compound; space group; case; functional; result
tantalum diboride; P6/mmm, no. 191; Mn diffusing by the vacancy mechanism, on Ta's site, paired with a vacancy of Ta; r2SCAN; "net Bader charge of the Mn atom in the transition state 0.67 e; magnetic moment of Mn at the transition state 2.57 Bohr magnetons; saddle-point relaxation volume 1.0 Å3; d_min(Mn-B) at the TS 2.15 Å; d_min(Mn-Ta) at the TS 2.51 Å"
niobium metal; Im3̄m, no. 229; interstitial Mn atom (Mnᵢ); r2SCAN; "Bader charge on Mn -1.01 e; μ(Mn) 0 Bohr magnetons; V_rel 17.3 Å3; minimum Mn-Nb distance 2.18 Å"